With ωB97M-V/C-PCM//B3LYP-D4, we obtain for the aqueous cleavage of the Si-O bond of Si(OH)3-OAl(OH)3⁻ (a cluster model of a silicate of Al) by H3PO4 (3 further explicit waters, etchant at 1 mol/L, associative path) (remark: this method missed its lab check; the change with temperature is unreliable; the metal has fewer neighbors than in many solids, so may react far more easily than its film; the metal may hold too few waters; forms with a further bridge, which can be much lower, were left out) a log₁₀(k<sub>TST</sub>/s⁻¹) per bond (80 °C, [etchant] = 1 M) of 1.3 and a log₁₀(k<sub>TST</sub>/s⁻¹) per bond (160 °C, [etchant] = 1 M) of 3.0.

Calculations on the aqueous oxidation of the Si-Si bond of Si(AsH2)(SiH3)(OH)-SiH3 (a cluster model of silicon with arsenic) by H2O2 (3 further explicit waters, etchant at 1 mol/L, multistep oxidation) with PBE0-D3(BJ)/SMD//B3LYP-D4 (remark: this method missed its lab check; the change with temperature is unreliable) yield a log₁₀(k<sub>TST</sub>/s⁻¹) per bond (80 °C, [etchant] = 1 M) of -3.1.

Calculations on Si–N bond cleavage in the silicon nitride cluster model Si(NH<sub>2</sub>)<sub>3</sub>-N(SiH<sub>3</sub>)<sub>2</sub> by HF with HCl in aqueous solution (3 additional explicit water molecules, 1 M preassociated etchant, associative pathway) with PBE0-D3(BJ)/SMD//B3LYP-D4 (remark: this method missed its lab check; the change with temperature is unreliable; probably overstates the barrier, as another protonated group would leave first; ωB97M-V's Si-N barriers are far below those from measured etch rates) yield a log10 of the Eyring rate constant per bond (s⁻¹) at 80 °C and 1 M preassociated etchant of 1.6.

Calculations on the aqueous cleavage of the Si-O bond of Si(OH)3-OSi(OH)3 (a cluster model of SiO2) by F⁻ (6 further explicit waters, etchant at 1 mol/L, associative path) with LC-ωPBE-D3(BJ)/SMD//B3LYP-D4 (remark: this method missed its lab check; the change with temperature is unreliable) yield a log₁₀(k<sub>TST</sub>/s⁻¹) per bond (80 °C, [etchant] = 1 M) of 4.0.

Calculations on aqueous-phase scission of the silicon–germanium bond in SiH(GeH<sub>3</sub>)(SiH<sub>3</sub>)-GeH<sub>3</sub> (a molecular model for SiGe) by the OH⁻ ion (extra explicit H2O: 3, etchant: 1 mol/L, pathway: direct, no adduct) with LC-ωPBE-D3(BJ)/SMD//B3LYP-D4 (remark: this method missed its lab check; the change with temperature is unreliable; ωB97M-V's barriers for Ge and SiGe are far above those from measured etch rates) yield a log₁₀(k<sub>TST</sub>/s⁻¹) per bond (80 °C, [etchant] = 1 M) of 0.3.

Calculations on aqueous-phase H<sub>2</sub>PO<sub>4</sub>⁻ attack cleaving the B–O linkage of a B(OH)<sub>2</sub>-OSi(OH)<sub>3</sub> cluster representing borosilicate glass (plus 3 explicit H2O, etchant conc. 1 M, proceeding associatively) with ωB97M-V/C-PCM//B3LYP-D4 (remark: this method missed its lab check; the change with temperature is unreliable) yield a log₁₀(k<sub>TST</sub>/s⁻¹) per bond (80 °C, [etchant] = 1 M) of 6.3 and a log₁₀(k<sub>TST</sub>/s⁻¹) per bond (160 °C, [etchant] = 1 M) of 5.6.

Calculations on the aqueous cleavage of the Ge-Ge bond of Ge(GeH3)2(OH)-GeH3 (a cluster model of germanium) by OH⁻ (3 further explicit waters, etchant at 1 mol/L, associative path) with ωB97M-V/C-PCM//B3LYP-D4 (remark: this method missed its lab check; the change with temperature is unreliable; ωB97M-V's barriers for Ge and SiGe are far above those from measured etch rates) yield a log₁₀(k<sub>TST</sub>/s⁻¹) per bond (80 °C, [etchant] = 1 M) of 0.1.

With PBE0-D3(BJ)/SMD//B3LYP-D4, we obtain for the aqueous cleavage of the Si-H bond of SiH(SiH3)2-H (a cluster model of silicon) by OH⁻ with N(CH3)4⁺ (3 further explicit waters, etchant at 1 mol/L, its parts already together, associative path) (remark: this method missed its lab check; the change with temperature is unreliable; rough, as its top isn't a saddle) a log10 of the Eyring rate constant per bond (s⁻¹) at 80 °C and 1 M preassociated etchant of 1.4.

Calculations on aqueous-phase scission of the tin–oxygen bond in Sn(OH)<sub>3</sub>-OSn(OH)<sub>3</sub> (a molecular model for SnO<sub>2</sub>) by the H<sub>2</sub>PO<sub>4</sub>⁻ ion (extra explicit waters: 3, etchant: 1 M, path: new group binds to the metal first) with PBE0-D3(BJ)/SMD//B3LYP-D4 (remark: this method missed its lab check; the change with temperature is unreliable; the metal has fewer neighbors than in many solids, so may react far more easily than its film; the metal may hold too few waters; ωB97M-V's barriers on metals are below measured ones; forms with a further bridge, which can be much lower, were left out) yield a log₁₀(k<sub>TST</sub>/s⁻¹) per bond (80 °C, [etchant] = 1 M) of 7.0 and a log₁₀(k<sub>TST</sub>/s⁻¹) per bond (160 °C, [etchant] = 1 M) of 8.0.

Calculations on HF-induced rupture of the Si–Si bond in the model silicon cluster Si(OH)<sub>3</sub>-SiH<sub>3</sub> in water with HCl present (3 additional explicit water molecules, 1 M preassociated etchant, associative pathway) with DLPNO-CCSD(T)/CBS//B3LYP-D4 plus ωB97M-V/SMD solvation (remark: this method missed its lab check; the change with temperature is unreliable) yield a log10 of the Eyring rate constant per bond (s⁻¹) at 80 °C and 1 M preassociated etchant of -2.5.

Calculations on the scission of the Si-N bond of SiF<sub>3</sub>-NHSiH<sub>3</sub> (a Si3N4 model cluster) by H<sub>2</sub>PO<sub>4</sub>⁻ in aqueous solution (plus 3 explicit H2O, etchant conc. 1 M, proceeding associatively) with LC-ωPBE-D3(BJ)/SMD//B3LYP-D4 (remark: this method missed its lab check; the change with temperature is unreliable; ωB97M-V's Si-N barriers are far below those from measured etch rates) yield a log₁₀(k<sub>TST</sub>/s⁻¹) per bond (80 °C, [etchant] = 1 M) of 6.8 and a log₁₀(k<sub>TST</sub>/s⁻¹) per bond (160 °C, [etchant] = 1 M) of 7.3.

With r2SCAN-D4/SMD//B3LYP-D4, we obtain for the aqueous cleavage of the Si-O bond of Si(CH3)3-OSi(OH)3 (a cluster model of a silylated oxide or low-k film) by water (helped by ethylenediamine) (plus 3 explicit H2O, etchant conc. 1 M, proceeding associatively) (remark: this method missed its lab check; the change with temperature is unreliable) a log₁₀(k<sub>TST</sub>/s⁻¹) per bond (80 °C, [etchant] = 1 M) of -1.2.